Computed values

| Compound | System | Method | Remark | Result |
|---|---|---|---|---|
| the aqueous oxidation of the Si-H bond of SiH2(CH3)-H (a cluster model of hydrogen-rich SiC or SiCO) by HO2⁻ | 3 further explicit waters, etchant at 1 mol/L, multistep oxidation | ωB97M-V/C-PCM//B3LYP-D4 | this method missed its lab check | Gibbs free energy of activation ΔG‡ at 25 °C for the greatest climb from the reactants or any previously reached minimum 81.1 kJ/mol; log10 of the Eyring rate constant per bond (s⁻¹) at 25 °C and 1 M etchant -1.4 |
| amorphous In-Ga mixed oxide with a molar In-to-Ga ratio of 1:2 | O vacancy holding one H (charge 0; as H on metal; the missing O was bonded to 1 In and 3 Ga; nearest metals Ga at 1.4 Å, Ga at 2.2 Å, In at 2.3 Å, Ga at 2.7 Å and Ga at 3.3 Å) | DFT-r2SCAN | not checked against measurements; a learned potential made the glass; it may ionize in a larger cell; this form is never the stable one in HSE06 | square root of the second central moment of the full EPR spectrum due to In, Ga and H hyperfine interactions 578.8 mT; rms EPR linewidth ΔB_rms (whole pattern, In, Ga and H hyperfine structure, top-contributing nucleus left out) 37.3 mT; spin delocalization (participation ratio, fraction of the ~180-atom cell) 0.036 |